Compound; Symmetry; System; Functional; Remark; Result
gallium zinc oxide (amorphous, 1 Ga per 1 Zn); -; "O atom (neighbours Ga at 1.79 Å (which has 4 O), Ga at 1.84 Å (4 O), Zn at 2.00 Å (5 O); 3.18 Å from the defect) at an O vacancy holding one H (charge +1; as H on metal; the missing O was bonded to 2 Ga and 1 Zn; nearest metals Ga at 1.8 Å, Zn at 2.1 Å, Ga at 2.8 Å, Zn at 2.9 Å and Ga at 3.2 Å)"; HSE06 ΔSCF on r2SCAN geometries; "not checked against measurements; a learned potential made the glass; without the cell's charged background, about 0.2 eV higher per unit of positive charge"; O 1s core-level shift (CLS) from the mean O binding energy in the pristine film 0.57 eV
amorphous HfO2 on amorphous InGaZn4O7; -; "O atom (bonded to 1 H at 1.00 Å, 2 Zn at 2.04 to 2.05 Å and 1 In at 2.14 Å; bonded to the added H; 2.2 Å into the amorphous InGaZn4O7 from the interface) at an O vacancy with added 2 H (charge +4; 2.0 Å into the amorphous InGaZn4O7 from the interface) in a stack"; r2SCAN ΔSCF on HSE06 geometries; "atoms' shifts narrowly missed their lab check; one small model of the interface; includes a wider rearrangement of the stack; the passivant doesn't stay bonded at the defect"; ΔEB(O 1s) referenced to the average line position inside the a-InGaZn4O7 layer without the defect 2.00 eV
amorphous In-Ga oxide (In:Ga = 2:1); -; "O atom (neighbours In at 2.09 Å (which has 5 O), In at 2.12 Å (5 O), Ga at 2.16 Å (5 O), In at 2.21 Å (5 O); 2.86 Å from the defect) at interstitial H (charge -1; as H on metal; nearest metals In at 2.0 Å, In at 2.0 Å, Ga at 3.0 Å, Ga at 3.2 Å and In at 3.5 Å)"; r2SCAN ΔSCF; "not checked against measurements; a learned potential made the glass; usually not the lowest form at this charge; includes a lasting rearrangement of the glass; without the cell's charged background, about 0.2 eV higher per unit of positive charge"; O 1s core-level shift (CLS) from the mean O binding energy in the pristine film 0.26 eV
wurtzite beryllium oxide; P63mc, #186; boron–boron complex (B_{Be}–B_{Be}), charge -2, atom: O with 1 B at 1.40 Å and 2 Be at 1.54 to 1.58 Å, 1.4 Å from the defect; HSE06 ΔSCF on r2SCAN geometries; such values missed their lab check; O 1s core-level shift (CLS) referenced to the ideal bulk crystal -2.11 eV